Computed values

IrRh$_2$Co$_4$Ni in I4/mmm | BEEF-vdW (remark: doubtful: it includes the strain energy of another functional's geometry) | formation energy 0.05 eV per atom
Ti4C2O in C2/m | r2SCAN | formation energy -1.44 eV per atom